First-principles data

Calculations on F at the O position complexed with an O vacancy defect in zircon-type ZrSiO4 (charge 0, spin 1/2, about Cs symmetry, nucleus: Zr with 6 O at 2.11 to 2.27 Å and 1 F at 2.28 Å, 3.07 Å from the atom with the most spin) with DD-PBE0 on HSE06 geometries (remark: this charge is never the stable one) yield a Voronoi atomic spin population ρ of 0.234 electrons.
Calculations on Ag in an interstitial position in wurtzite GaN (P6_3mc) (charge +2, spin 1/2, about Cs symmetry, nucleus: Ag with 5 N at 2.07 to 2.45 Å and 5 Ga at 2.35 to 2.57 Å, part of the defect, 2.07 Å from the atom with the most spin) with PBEsol on HSE06 geometries yield a Voronoi atomic spin population ρ of 0.116 electrons.